When the (110) surface of Y3Ru2Zn (P4/mmm) (9.6 Å film) is calculated with BEEF-vdW (remark: doubtful), the density of states within about 0.2 eV of the Fermi level is 0.795 states/eV per atom. We ran rev-vdW-DF2 on the neutral Cd vacancy (VCd) in CdMnBr₄ (R3̄m, No. 166) (24-atom cell) (remark: doubtful: the moment doesn't fit the electron count, so bands are partly filled on this k-mesh) and found that its net spin moment of the cell is 19.51 μB and its largest spin moment on one atom is 4.347 μB. We ran DFT-r2SCAN on Sn substituting for Bi in LiBi (P4/mmm) (1 in 16) and found that its mean distance from the doped site to its 12 nearest neighbours is 3.206 Å and its change in volume per atom is -0.525 %. We ran DFT-HSE06 on Hf₂CN (I4₁/amd, No. 141) and found that its density of states within about 0.4 eV of the Fermi level is 0.181 states/eV per atom. When a neutral Os-on-Rb antisite in Rb2OsF2Cl4 (C2/m) (36-atom cell) is calculated with DFT-r2SCAN, the computed widest gap near the Fermi level is 0.376 eV and the computed gap between filled and empty levels is 0.183 eV. When La₂NiGa₆ (Fm3̄m, No. 225) is calculated with r2SCAN+rVV10, the density of states within about 0.2 eV of the Fermi level is 0.298 states/eV per atom. We ran DFT-r2SCAN on SrAu₃Ag₂ (P6/mmm, No. 191) and found that its lattice constant a is 5.645 Å and its lattice constant c is 4.629 Å. When Pd incorporated on the Ir sublattice (PdIr) in LaCuIrGe₂ (I4̄m2, No. 119) (1 in 5) is calculated with DFT-PBEsol, the substitution energy is -0.63 eV. When Si incorporated on the Sn sublattice (SiSn) in AuCu₄Sn (F4̄3m, No. 216) (1 in 4) is calculated with DFT-PBEsol, the density of states within about 0.4 eV of the Fermi level is 0.354 states/eV per atom. When Y incorporated on the Ta sublattice (YTa) in AlB2-type tantalum diboride (P6/mmm, No. 191) (12.5% Y) is calculated with DFT-r2SCAN, the density of states within about 0.4 eV of the Fermi level is 0.292 states/eV per atom. We ran DFT-HSE06 on neutral antisite Ni on the Mg sublattice (NiMg) in MgScNiCu (F4̄3m, No. 216) (32-atom cell, from the pure elements) (remark: doubtful: it includes the strain energy of another functional's geometry) and found that its defect formation energy is 0.58 eV. When the (110) surface of CaSc4Ni5 (P4/mmm) (4.5 Å film) is calculated with DFT-r2SCAN, the surface energy is 1.20 J/m2. We ran DFT-r2SCAN on Sr2FeMoO6 (I4/m) and found that its density of states within about 0.2 eV of the Fermi level is 0.175 states/eV per atom, its spin polarisation near the Fermi level is -100 % and its largest spin moment on one atom is 3.855 μB. We ran vdW-DF-cx on a sheet of CdBr2 (P63mc) (2 layers) and found that its computed smallest direct gap is 3.043 eV. Experimentally, bulk CdBr2 (R-3m) has a band gap of 4.47 eV. We ran DFT-r2SCAN on Be incorporated on the Te sublattice (BeTe) in gamma-tellurium dioxide (1 in 8) and found that its mean distance from the doped site to its 4 nearest neighbours is 1.639 Å. We ran r2SCAN+rVV10 on the (001) surface of WTiO4 (P21) (15.2 Å film) and found that its ionization energy is 6.13 eV. When Ir substituting for Pt in CaYPt2 (Fm-3m) (1 in 16) is calculated with DFT-r2SCAN, the density of states within about 0.4 eV of the Fermi level is 0.395 states/eV per atom. We ran DFT-r2SCAN on NiV₂S₄(001) (C2/m, No. 12) (10.4 Å film) and found that its density of states within about 0.2 eV of the Fermi level is 0.752 states/eV per atom. When AgZnVO₄(100) (I4̄, No. 82) (12.6 Å film) is calculated with DFT (LDA) (remark: doubtful: it includes the strain energy of another functional's geometry), the surface energy is 0.55 J/m2. When the (110) surface of TiAuAl (F-43m) (12.8 Å film) is calculated with DFT-HSE06, the electron affinity is 4.11 eV. We ran r2SCAN+D3(BJ) on the neutral F vacancy (VF) in YCuF₆ (R3̄, No. 148) (32-atom cell) and found that its net spin moment of the cell is 7 μB and its largest spin moment on one atom is 1.262 μB. We ran DFT-r2SCAN on Sb₄Te₃ (R3̄m, No. 166) and found that its energy of formation is -0.08 eV/atom. We ran DFT (LDA) on Si incorporated on the S sublattice (SiS) in sphalerite (zinc sulfide) (1 in 16) and found that its net spin moment of the cell is 2 μB and its largest spin moment on one atom is 0.808 μB. We ran DFT-PBEsol on Zn2HfO4 (Pbam) and found that its bulk modulus is 171 GPa.